W3MoS2Se6 (P3m1) (+1.5% biaxial (0001) strain at constant perpendicular cell length) was studied in optPBE-vdW, where its energy relative to the unstrained cell equals 6.091 meV/atom and its mean in-plane stress, positive in tension equals 3.146 GPa. Within WC, SnSi3 (Pmmn) (uniaxial [010] strain of -1.5%) is found to have an energy relative to the unstrained cell of 2.047 meV/atom and a uniaxial stress, positive in tension of -1.861 GPa. Within r²SCAN, Mg4STe3 (Cm) (-1% biaxial strain in the (001) plane) is found to have an energy relative to the unstrained cell of 1.021 meV/atom and a mean in-plane stress, positive in tension of -0.537 GPa. Within r²SCAN, Ca2LaTaO6 (R-3) (+1.6% biaxial (0001) strain at constant perpendicular cell length) is found to have an energy relative to the unstrained cell of 8.001 meV/atom and a mean in-plane stress, positive in tension of 5.306 GPa. Within r2SCAN+D3(BJ), TiPtS3Se (P3m1) (+1.6% biaxial strain in the (0001) plane) is found to have an energy relative to the unstrained cell of 5.559 meV/atom and a mean in-plane stress, positive in tension of 2.743 GPa. Within LDA, Mg6SSe2Te3 (Pm) ((100) biaxial strain, ε = +2.4%) is found to have an energy relative to the unstrained cell of 6.193 meV/atom and a mean in-plane stress, positive in tension of 1.450 GPa. Within r²SCAN, CuInSe2 (P-4m2) (-3% biaxial strain in the (001) plane) is found to have an energy relative to the unstrained cell of 9.648 meV/atom and a mean in-plane stress, positive in tension of -2.151 GPa. hexagonal Gd2O3 ((10-10) biaxial strain, ε = -3.6%) was studied in PET-OMat-S (machine-learned potential), where its energy relative to the unstrained cell equals 14.05 meV/atom and its mean in-plane stress, positive in tension equals -4.596 GPa.